Computed values

r2SCAN+rVV10 run on Si(111), with one H on each top Si atom, band of the N-C stretch of CH3 bonded to N (mixed with the C-C stretch of CH3 bonded to C; 3 modes per cell) at the reacting site after the step Si-H* + Hf(NEtMe)4 → Si-Hf(NEtMe)3* + HNEtMe, 1.2 nm² cell (remark: not checked against measurements; this method's intensities are noisy on Si and Ge, and weak ones by twofold or more; the product may have lower forms) finished: infrared intensity (per cell, field normal to the surface) = 7.9 km/mol
r2SCAN+rVV10 run on SiO₂(101) (α-cristobalite, 4.9 single silanols/nm²), band of the C-H stretch of CH2 bonded to C and N (the higher in wavenumber of 2 such; one mode per cell) at the reacting site after the step O-H* + Hf(NEtMe)4 → O-Hf(NEtMe)3* + HNEtMe, 1.6 nm² supercell (remark: not checked against measurements; the product may have lower forms) finished: infrared intensity (per cell, field normal to the surface) = 6.4 km/mol